{"compound": "perovskite SrTiO3 with 2 Ca for Sr and 2 Zr for Ti in 8 formula units", "system": "one quasi-random cell, stress-free", "method": "LDA", "remark": "not checked against measurements; the perovskite cell's tilts and polarity may come from its cation order", "energy relative to 0.75 perovskite SrTiO3 + 0.25 perovskite CaZrO3 [meV per formula unit]": 118.7}